First-principles data

Sr₄SSe₃ (No. 47) | r2SCAN (remark: without LO-TO splitting) | highest zone-center phonon frequency 209 cm-1
Ag2In2TeSe3 (C2) | PBEsol (remark: without LO-TO splitting) | highest zone-center phonon frequency 200 cm-1
CaPtWO6 (P312), on the lattice of SrPtWO6 | PBEsol (remark: without LO-TO splitting) | highest zone-center phonon frequency 721 cm-1
TaPd₂Ni (No. 123), -3.6% biaxial strain parallel to (001), zero out-of-plane strain | PET-OMat-S (machine-learned potential) (remark: without LO-TO splitting) | highest zone-center phonon frequency 257 cm-1
Pt₄Cu₃ (No. 146) | PBEsol (remark: without LO-TO splitting) | highest zone-center phonon frequency 205 cm-1
K₂HgSiSe₄ (No. 121) | PET-MAD-S 1.6 (machine-learned potential) (remark: without LO-TO splitting) | highest zone-center phonon frequency 394 cm-1
W2V3 (Fmmm), on the lattice of Ta2V3 | HSE06 (remark: without LO-TO splitting) | highest zone-center phonon frequency 258 cm-1
ZnIn₄P₄S (No. 160) | PBEsol (remark: without LO-TO splitting) | highest zone-center phonon frequency 354 cm-1
In₃Ga₂AlAs₆ (No. 25) | PET-OMat-S (machine-learned potential) (remark: without LO-TO splitting) | highest zone-center phonon frequency 343 cm-1
Pd₂PtAg (No. 123) | HSE06 (remark: without LO-TO splitting) | highest zone-center phonon frequency 192 cm-1
BaZnAl₃ (No. 107) | HSE06 (remark: without LO-TO splitting) | highest zone-center phonon frequency 302 cm-1
Bi₂STeCl₂ (No. 156), [0001] axis strained by +2%, remaining dimensions unchanged | rVV10 (remark: without LO-TO splitting) | highest zone-center phonon frequency 235 cm-1